- Sc4IrNiCu2 (space group R-3m), neutral Ir vacancy, 32-atom cell, from the pure elements: DFT (PBEsol) formation energy 2.77 eV
- ZrSn2O6 (space group P-31m), neutral v_Sn defect, pure-element reservoirs, 27-atom supercell: r²SCAN+D3(BJ) formation energy 12.01 eV
- HfRhSn (space group P-62c), neutral v_Rh defect (9-fold site), pure-element reservoirs, 36-atom supercell: r2SCAN meta-GGA formation energy 2.14 eV
- Cd6STe5 (space group C222), neutral v_Cd defect (next to 4 Te), pure-element reservoirs, 24-atom supercell: vdW-DF2 (remark: doubtful: it includes the strain energy of another functional's geometry) formation energy 1.41 eV
- In5Ga3As4Sb4 (space group P1), neutral As-on-Ga antisite (site 2 of 3), 32-atom cell, from the pure elements: r2SCAN meta-GGA formation energy 1.53 eV
- Li2CoGeS4 (space group Pc), neutral Li-on-Ge antisite, 32-atom cell, from the pure elements: SevenNet-0 (machine-learned potential) formation energy 0.60 eV
- Sn2GeSi11 (space group Cm), neutral v_Si defect (site 7 of 11), pure-element reservoirs, 42-atom supercell: r2SCAN meta-GGA (remark: doubtful: it includes the strain energy of another functional's geometry) formation energy 3.63 eV
- ordered PtS0.75Te1.25 (space group P3m1), neutral v_S defect (site 2 of 3), pure-element reservoirs, 36-atom supercell: r²SCAN+rVV10 formation energy 1.69 eV
- HgS (space group P4_2/mnm), neutral v_S defect, Hg-rich environment, 32 atoms per supercell: HSE06 hybrid DFT (remark: doubtful: it includes the strain energy of another functional's geometry) formation energy 0.98 eV
- CaMg2Cu2 (space group I4/mmm), neutral Ca-on-Cu antisite, 25-atom cell, from the pure elements: HSE06 hybrid DFT (remark: doubtful: it includes the strain energy of another functional's geometry) formation energy 1.97 eV
- In2Ga5P4As3 (space group Cm), neutral v_Ga defect (site 4 of 5), pure-element reservoirs, 28-atom supercell: r2SCAN meta-GGA formation energy 4.40 eV
- CaLaAuSn (space group F-43m), neutral Au_La defect, pure-element reservoirs, 32-atom supercell: AM05 (remark: doubtful: it includes the strain energy of another functional's geometry) formation energy 2.01 eV
- TlCuHfSe3 (space group Cmcm), neutral Hf_i defect, pure-element reservoirs, 36-atom supercell: r2SCAN meta-GGA formation energy 1.82 eV
- InGa4BP6 (space group P3m1), neutral Ga_In defect, pure-element reservoirs, 48-atom supercell: MACE-MPA-0 (machine-learned potential) formation energy -0.81 eV
- Zr2VS4Te2 (space group Cm), neutral H_i defect, pure-element reservoirs, 27-atom supercell: r2SCAN meta-GGA (remark: doubtful: it includes the strain energy of another functional's geometry) formation energy -0.22 eV
- BaPbTi2O6 (space group Amm2), neutral Pb_Ti defect, pure-element reservoirs, 30-atom supercell: BEEF-vdW (remark: doubtful: it includes the strain energy of another functional's geometry) formation energy 8.35 eV
- VWMoMn (space group F-43m), neutral W_Mn defect, pure-element reservoirs, 32-atom supercell: r2SCAN meta-GGA (remark: doubtful: the cells may be in different spin or electronic states, so their differences needn't come from the stated change) formation energy -0.72 eV
- Rb2TeN2 (space group C2/c), neutral Te vacancy, 30-atom cell, from the pure elements: PET-OMat-S (machine-learned potential) formation energy 2.55 eV
- La3Rh2 (space group R-3), neutral v_Rh defect, Rh-rich environment, 30 atoms per supercell: r2SCAN meta-GGA formation energy 1.69 eV
- V2W (space group I4/mmm), neutral Va_W defect, V-rich environment, 27 atoms per supercell: DFT (PBEsol) formation energy 3.31 eV
- UNiGa5 (space group P4/mmm), neutral Ga_Ni defect, pure-element reservoirs, 28-atom supercell: HSE06 hybrid DFT (remark: not the ground state; doubtful: it includes the strain energy of another functional's geometry) formation energy 1.75 eV
- Ru2CoNi2Al3 (space group R3m), neutral Co_Ru defect (8-fold site), pure-element reservoirs, 32-atom supercell: MACE-MPA-0 (machine-learned potential) formation energy -0.01 eV
- Nb4SiC2 (space group Cmcm), neutral v_Nb defect (4-fold site), pure-element reservoirs, 42-atom supercell: DFT (PBEsol) formation energy 4.70 eV
- La2Pt3GaSi4 (space group P-4m2), neutral v_Si defect (site 2 of 3), pure-element reservoirs, 30-atom supercell: BEEF-vdW (remark: doubtful: it includes the strain energy of another functional's geometry) formation energy 1.42 eV